formula  method  valence offset (film less substrate) [eV]  conduction offset (film less substrate) [eV]
ScAl<sub>3</sub>C<sub>3</sub> (10-10) on top of Li<sub>2</sub>O (111)  r2SCAN+rVV10 with HSE06 band edges  3.27  -2.66
AgInSe<sub>2</sub> (103) on top of Si (100), coincidence cell 2  r2SCAN+rVV10 with HSE06 band edges  -0.340  -0.573